DFT results

Formula & Space group & System & Theory & Remark & Result \\
\hline
the aqueous oxidation of the Ge-H bond of GeH(SiH3)2-H (a cluster model of SiGe) by H2O2 with F⁻ & - & 3 further explicit waters, etchant at 1 mol/L, its parts already together, one-step oxidation & r2SCAN-D4/SMD//B3LYP-D4 & this method missed its lab check; the change with temperature is unreliable; B3LYP-D4 and ωB97M-V disagree, so the saddle may be misplaced; ωB97M-V's barriers for Ge and SiGe are far above those from measured etch rates & log10 of the Eyring rate per bond in s⁻¹ (80 °C, 1 mol/L of preassociated etchant) -2.1 \\
Co interstitial in a-Hf₂Si₂O₅N₂ & - & Fermi level at mid-gap & HSE06 on r2SCAN geometries & not checked against measurements; a learned potential made the glass & most stable charge state 2 e \\
bixbyite In2O3 & Ia-3 & C on O's site next to interstitial H, charge 0, spin 1/2, about C1 symmetry & HSE06 & this charge is never the stable one & net spin on all the C atoms 0.65 electrons; net spin on all the H atoms 0.07 electrons; net spin on all the In atoms 0.06 electrons; net spin on all the O atoms 0.22 electrons \\
hexagonal Co (cobalt) & P6₃/mmc, no. 194 & under a constant hydrostatic pressure of 8 GPa, in shear on (0001) along [1-100], other stresses relaxed, stress and strain counted from the hydrostatic state & PBEsol & - & volume change (at 1.4% shear strain) 0.0 %; volume change (at 3.5% shear strain) 0.0 %; volume change (at 7% shear strain) 0.2 %; volume change (at 8.8% shear strain) 0.3 %; volume change (at 9.6% shear strain) 0.4 %; volume change (at 10.5% shear strain) 0.5 % \\
GeH₂(SiH₃)-SiH₃ cluster model of SiGe at the second transition state of Ge–Si cleavage by F⁻(aq) & - & 4 further explicit waters, etchant at 1 mol/L, direct path with no adduct; at this point: Ge-F breaks and H transfer & ωB97M-V/SMD//B3LYP-D4 & - & intrinsic atomic orbital charge on the central Ge 0.66 e; intrinsic atomic orbital charge on the leaving Si -0.03 e \\
V_OH defect (one H inside an O vacancy) in a-In-W-Zn-O with In:W:Zn = 3:1:2 & - & mean over sites, Fermi level at the conduction band minimum, against ½O2 and ½H2 & DD-PBE0 & a learned potential made the glass; not checked against measurements; single trapped electrons weren't searched, and may be lower in hybrids & formation energy (charge +1) 3.72 eV \\
amorphous multicomponent oxide with In, Ga and Zn cations in a mole ratio of 1:3:6 & - & O atom (bonded to 1 In, 1 Ga and 2 Zn at 1.83 to 2.53 Å), defect-free, quenched sample 5 & LAK on r2SCAN geometries & such values missed their lab check; a learned potential made the glass & quadrupole coupling C_Q of ¹⁷O 4.44 MHz \\
indium gallium oxide (amorphous, 1 In per 1 Ga) & - & O atom (neighbours Ga at 1.83 Å (which has 4 O), Ga at 1.90 Å (4 O), In at 2.13 Å (6 O)), defect-free, quenched sample 6, 1 eV broadening, energy scale calibrated to ZnO's measured peak & r2SCAN with a full core hole & such values missed their lab check; a learned potential made the glass & onset of the O K-edge absorption (where the cross-section reaches 0.25 Mb) 532.17 eV; centroid of the O K-edge absorption (over 528 to 548 eV) 538.71 eV; peak energy of the O K-edge absorption (1st of 3 peaks) 536.2 eV; peak energy of the O K-edge absorption (2nd of 3 peaks) 538.6 eV; peak energy of the O K-edge absorption (3rd of 3 peaks) 543.5 eV \\
clean GaN(0001̄) with a 2×2 Ga-adatom reconstruction & - & neutral Sn atom on Ga's site, 1.05 nm² cell & RPBE//r2SCAN+rVV10 & r2SCAN+rVV10 missed its lab check; the polar slab has an unscreened field; the reference has a trapped carrier, so it depends on that one's depth & segregation energy from the sixth atomic layer to an adatom's place (negative if favourable) -1.53 eV; segregation energy from the sixth atomic layer to the second atomic layer (negative if favourable) -0.69 eV; segregation energy from the sixth atomic layer to the fourth atomic layer (negative if favourable) -0.25 eV \\
a free-standing (001) film of 10 cation layers cut from rutile (P42/mnm) GeO2 & - & 2×2 cell, with 8 H2O taken up on each face per 78 Å² cell & one-shot HSE06 on r2SCAN+rVV10 orbitals and geometries & this method missed its lab check; sensitive to the arrangement of H; the k-mesh can miss a band edge & ionisation energy (from the bulk band edge, mean of both faces) 7.17 eV \\
cleavage of AlCl₃* into AlCl₂* and Cl* on the (111) face of Al/Sc-terminated Al₃Sc predosed with 2.5 Me-amd per square nanometre & - & 2.03 nm² cell, Me-amd: N,N'-dimethylacetamidinate & harmonic transition-state theory on optB88-vdW//rev-vdW-DF2 & the same calculation in rev-vdW-DF2 missed its lab check on clean surfaces' barriers; the saddle has no imaginary mode on a rigid slab; the layer rearranges into a higher form than its reference, and a lower one may exist; may be too fast, as any rise to the separated fragments isn't counted & log10 of the reaction probability per collision from the gas (300 °C, if the layer doesn't block it) 0.0 \\
near-interface Ge dangling bond with three Ge back-bonds at Al₂O₃/Ge(001) & - & 0.6 Å into the Ge from interface 2, the lower (001) face of Ge against Al2O3, total charge 0, reaction: Ge• + HCl → Ge-Cl + H & r2SCAN+rVV10 & one path at one site in one model; not checked against measurements & reaction energy from separated reactants to separated products 1.60 eV \\